Computed values

According to HSE06 hybrid DFT, CsNd2CuSe4 [P2/m] has a lowest antisite pair formation energy of 1.70 eV. At the r2SCAN meta-GGA level, As1 N1 Zn1 Zr1 [Pmmn, no. 59] (elements: metals) shows a lowest antisite pair formation energy of 3.51 eV. According to r2SCAN meta-GGA, Al1 Fe1 N1 [P4/mmm, no. 123] (elements: metals) has a lowest antisite pair formation energy of 0.42 eV. According to r2SCAN+rVV10, Ba1 In2 Te4 [Cccm, no. 66] (elements: metals) has a lowest antisite pair formation energy of 3.28 eV. According to r2SCAN meta-GGA, Cu2 La3 Sb4 [I$\bar{4}$2d, no. 122] (elements: metals) has a lowest antisite pair formation energy of 2.18 eV. At the r2SCAN meta-GGA level, Mg2 N9 Zr6 [C2/m, no. 12] (elements: metals) shows a lowest antisite pair formation energy of 0.29 eV. According to r2SCAN+rVV10, Na1 Ta1 Te2 [P6$_{3}$/mmc, no. 194] (elements: metals) has a lowest antisite pair formation energy of 4.73 eV. At the r2SCAN meta-GGA level, Cu2 Rb1 S3 Se1 V1 [Ama2, no. 40] (elements: metals) shows a lowest antisite pair formation energy of 2.36 eV. According to r2SCAN+U, CrNbO4 [I41md] (elements: metals) has a lowest antisite pair formation energy of 0.14 eV. According to r2SCAN meta-GGA, Ga1 Po2 Rb1 [I4/mcm, no. 140] (elements: metals) has a lowest antisite pair formation energy of 3.13 eV. According to r2SCAN meta-GGA, Pr2 S5 Sn1 [Pbam, no. 55] (elements: metals) has a lowest antisite pair formation energy of 1.84 eV. At the r2SCAN+U level, Mo3 Na2 Ni2 O12 [P2$_{1}$2$_{1}$2$_{1}$, no. 19] (elements: metals) shows a lowest antisite pair formation energy of 0.25 eV. At the r2SCAN meta-GGA level, Li2Mg2W2O9 [P-3c1] (elements: metals) shows a lowest antisite pair formation energy of -0.09 eV. According to r2SCAN meta-GGA, Cd3 Mn2 Pt5 [P4/mmm, no. 123] (elements: metals) has a lowest antisite pair formation energy of 0.56 eV. According to r2SCAN meta-GGA, Co1 Mn2 Si1 [P4/nmm, no. 129] (elements: metals) has a lowest antisite pair formation energy of 0.33 eV. At the r2SCAN meta-GGA level, Cd1 O2 Tl2 [R$\bar{3}$m, no. 166] (elements: metals) shows a lowest antisite pair formation energy of 1.84 eV. At the r2SCAN meta-GGA level, Co5AlTe2 [I4/mmm] (elements: metals) shows a lowest antisite pair formation energy of 0.00 eV. At the r2SCAN meta-GGA level, Ca3 Cu1 Ga2 P3 S1 [R3m, no. 160] (elements: metals) shows a lowest antisite pair formation energy of 1.53 eV. At the r2SCAN meta-GGA level, La3Si4 [Immm] (elements: metals) shows a lowest antisite pair formation energy of 3.89 eV. According to r2SCAN meta-GGA, C54 titanium digermanide [Fddd, no. 70] (elements: metals) has a lowest antisite pair formation energy of 3.47 eV. According to r2SCAN meta-GGA, full-Heusler MnCo$_{2}$As (elements: metals) has a lowest antisite pair formation energy of 1.01 eV. According to r2SCAN meta-GGA, Al1 Au2 Ti1 [Fm$\bar{3}$m, no. 225] (elements: metals) has a lowest antisite pair formation energy of 0.58 eV. According to r2SCAN meta-GGA, Rb2 S3 Se1 Zn1 Zr1 [Cm, no. 8] (elements: metals) has a lowest antisite pair formation energy of 1.83 eV. According to r2SCAN+rVV10, Cs2 In1 Rh1 Se2 Te2 [P2/m, no. 10] has a lowest antisite pair formation energy of 1.60 eV. According to r2SCAN meta-GGA, Pr3 Sb1 Se3 [R3c, no. 161] (elements: metals) (remark: another defect is cheaper) has a lowest antisite pair formation energy of 6.14 eV. At the r2SCAN+rVV10 level, Se1 Te1 W1 [P6$_{3}$mc, no. 186] (elements: metals) shows a lowest antisite pair formation energy of 6.89 eV. According to r2SCAN meta-GGA, Ga2 Y3 [P4/mbm, no. 127] (elements: metals) has a lowest antisite pair formation energy of 2.08 eV. At the r2SCAN+U level, In1 Mn2 O6 Ta1 [R3, no. 146] (elements: metals) shows a lowest antisite pair formation energy of 0.11 eV. According to r2SCAN meta-GGA, Cr1 O6 Sb1 Sn1 [P4$_{2}$nm, no. 102] (elements: metals) has a lowest antisite pair formation energy of 0.26 eV. According to r2SCAN meta-GGA, α-MnAs [P63/mmc] (elements: metals) (remark: another defect is cheaper) has a lowest antisite pair formation energy of 4.13 eV. According to r2SCAN meta-GGA, SrZn12 [I4/mmm] (elements: metals) has a lowest antisite pair formation energy of 1.37 eV. At the r2SCAN meta-GGA level, half-Heusler ScNiSb [F$\bar{4}$3m, no. 216] (elements: metals) shows a lowest antisite pair formation energy of 6.48 eV.